Task: estimate the r2SCAN+U result for LaV(PO4)2 (C2, no. 5).
Answer: bulk modulus B 95 GPa

Q: What does DFT-r2SCAN give for KCN (R3m)?
A: The bulk modulus B is 21 GPa.
Experimentally, KCN (NaCl type, Fm-3m) has a bulk modulus of 14.3 GPa.

Q: What does DFT-r2SCAN give for Rh4InAs3 (Imm2, no. 44)?
A: The bulk modulus B is 171 GPa.

Task: estimate the DFT-r2SCAN result for Ru2RhPt (P4mm, no. 99).
Answer: bulk modulus B 304 GPa

Q: What does DFT-r2SCAN give for Ti5Nb3 (Pmm2, no. 25)?
A: The bulk modulus B is 121 GPa.

Q: What does DFT-r2SCAN give for NaYP2S6 (P-1)?
A: The bulk modulus B is 29 GPa.

Q: What does DFT-r2SCAN give for BaPt2Ga5 (Immm)?
A: The bulk modulus B is 72 GPa.

Task: estimate the DFT-r2SCAN result for Ti2CoNiIr2Al2 (P-4m2).
Answer: bulk modulus B 210 GPa

Task: estimate the DFT-r2SCAN result for Ni2PtSi (Fmmm, no. 69).
Answer: bulk modulus B 229 GPa

Task: estimate the DFT-r2SCAN result for Ba3AlHO4 (Pnma, no. 62).
Answer: bulk modulus B 72 GPa

Task: estimate the DFT-r2SCAN result for Mg2Zn3SeS4 (I-4m2).
Answer: bulk modulus B 68 GPa

Task: estimate the DFT-r2SCAN result for Ta2Au (P42/mnm, no. 136).
Answer: bulk modulus B 219 GPa

Task: estimate the r2SCAN+rVV10 result for C16H11Cl4CsO6 (P-1, no. 2).
Answer: bulk modulus B 12 GPa

Task: estimate the DFT-r2SCAN result for CuMg2WO6 (P21/c, no. 14).
Answer: bulk modulus B 129 GPa

Task: estimate the DFT-r2SCAN result for ScPt2Si2 (P4/nmm, no. 129).
Answer: bulk modulus B 176 GPa

Task: estimate the DFT-r2SCAN result for Ba2MoN3 (P-1, no. 2).
Answer: bulk modulus B 78 GPa

Task: estimate the DFT-r2SCAN result for Hf4NiAs (I422, no. 97).
Answer: bulk modulus B 143 GPa

Q: What does r2SCAN+rVV10 give for Ba3Sb2Se7 (C2/c)?
A: The bulk modulus B is 25 GPa.

Task: estimate the DFT-r2SCAN result for CaAu2Sn2 (C2/m, no. 12).
Answer: bulk modulus B 71 GPa

Q: What does DFT-r2SCAN give for Y5CS5 (C2/m, no. 12)?
A: The bulk modulus B is 85 GPa.

Task: estimate the r2SCAN+rVV10 result for C11H12O5S (P-1, no. 2).
Answer: bulk modulus B 15 GPa

Task: estimate the DFT-r2SCAN result for NaPdPS4 (I4/mcm, no. 140).
Answer: bulk modulus B 23 GPa

Q: What does r2SCAN+rVV10 give for VMoTeSe3 (P3m1, no. 156)?
A: The bulk modulus B is 45 GPa.

Task: estimate the r2SCAN+rVV10 result for C4H8ClLiO2 (P212121, no. 19).
Answer: bulk modulus B 14 GPa